Relaxed structures from a DFT study of perovskite BaZrO3 with 2 Sc for Zr and 1 O vacancy in 8 formula units; lowest arrangement found, stress-free

They can include metastable forms, forms that only their symmetry keeps from distorting, and reference structures, such as a clean host or a free molecule. Many lattices were held, and may come from another functional. Learned potentials proposed many of the starting structures, and made any amorphous part.

A crystal, started in the perovskite structure (Ba8Sc2Zr6O23), loosely relaxed in PBEsol with the lattice free:
{"group": "Pmm2", "cell": {"a": 8.337, "b": 8.347, "c": 8.311}, "sites": [["Ba", "2e", 0.2492, 0, 0.4983], ["Ba", "2e", 0.2512, 0, 0.0005], ["Ba", "2f", 0.2517, 0.5, 0.0007], ["Ba", "2f", 0.2525, 0.5, 0.4954], ["O", "1a", 0, 0, 0.2364], ["O", "1a", 0, 0, 0.7653], ["O", "1b", 0, 0.5, 0.2626], ["O", "1c", 0.5, 0, 0.2743], ["O", "1c", 0.5, 0, 0.728], ["O", "1d", 0.5, 0.5, 0.2304], ["O", "1d", 0.5, 0.5, 0.7743], ["O", "2g", 0, 0.255, 0.5021], ["O", "2g", 0, 0.2806, 0.9958], ["O", "2h", 0.5, 0.2238, 0.9995], ["O", "2h", 0.5, 0.2704, 0.4987], ["O", "4i", 0.247, 0.2686, 0.7482], ["O", "4i", 0.2505, 0.2459, 0.2483], ["Sc", "2g", 0, 0.2314, 0.7511], ["Zr", "2g", 0, 0.2527, 0.2483], ["Zr", "2h", 0.5, 0.2486, 0.249], ["Zr", "2h", 0.5, 0.2531, 0.7491]]}

A crystal, started in the perovskite structure (Ba8Sc2Zr6O23), relaxed in PBEsol with the lattice free:
{"group": "Amm2", "cell": {"a": 8.346, "b": 11.765, "c": 11.779}, "sites": [["Ba", "2a", 0, 0, 0.4975], ["Ba", "2a", 0, 0, 0.9978], ["Ba", "2b", 0.5, 0, 0.0019], ["Ba", "2b", 0.5, 0, 0.498], ["Ba", "4d", 0, 0.249, 0.2492], ["Ba", "4e", 0.5, 0.2473, 0.249], ["O", "2a", 0, 0, 0.2307], ["O", "2a", 0, 0, 0.7385], ["O", "2b", 0.5, 0, 0.2626], ["O", "4d", 0, 0.2462, 0.0105], ["O", "4e", 0.5, 0.245, 0.4852], ["O", "8f", 0.2294, 0.1246, 0.3737], ["O", "8f", 0.26, 0.1231, 0.8726], ["O", "8f", 0.2636, 0.1251, 0.1243], ["O", "8f", 0.2765, 0.1237, 0.6256], ["Sc", "4c", 0.2315, 0, 0.7474], ["Zr", "4c", 0.2486, 0, 0.2488], ["Zr", "8f", 0.2529, 0.2498, 0.499]]}

A crystal, started in the perovskite structure (Ba8Sc2Zr6O23), relaxed in r2SCAN+rVV10 with the lattice free:
{"group": "P4/mmm", "cell": {"a": 8.353, "c": 8.385}, "sites": [["Ba", "4j", 0.2494, 0.2494, 0], ["Ba", "4k", 0.2473, 0.2473, 0.5], ["O", "1a", 0, 0, 0], ["O", "1b", 0, 0, 0.5], ["O", "1c", 0.5, 0.5, 0], ["O", "2e", 0, 0.5, 0.5], ["O", "2f", 0, 0.5, 0], ["O", "8s", 0, 0.2497, 0.2466], ["O", "8t", 0.2532, 0.5, 0.2678], ["Sc", "2h", 0.5, 0.5, 0.2314], ["Zr", "2g", 0, 0, 0.2485], ["Zr", "4i", 0, 0.5, 0.2529]]}

A crystal, started in the perovskite structure (Ba8Sc2Zr6O23), relaxed in LDA with the lattice free:
{"group": "Amm2", "cell": {"a": 8.274, "b": 11.668, "c": 11.69}, "sites": [["Ba", "2a", 0, 0, 0.4983], ["Ba", "2a", 0, 0, 0.9967], ["Ba", "2b", 0.5, 0, 0.0014], ["Ba", "2b", 0.5, 0, 0.4986], ["Ba", "4d", 0, 0.2494, 0.2493], ["Ba", "4e", 0.5, 0.2475, 0.2491], ["O", "2a", 0, 0, 0.2271], ["O", "2a", 0, 0, 0.7378], ["O", "2b", 0.5, 0, 0.2655], ["O", "4d", 0, 0.2451, 0.0126], ["O", "4e", 0.5, 0.2434, 0.4829], ["O", "8f", 0.2256, 0.1247, 0.3737], ["O", "8f", 0.2594, 0.1229, 0.8726], ["O", "8f", 0.267, 0.1253, 0.1244], ["O", "8f", 0.2775, 0.1236, 0.6259], ["Sc", "4c", 0.2319, 0, 0.7474], ["Zr", "4c", 0.2485, 0, 0.2489], ["Zr", "8f", 0.2528, 0.2497, 0.4991]]}
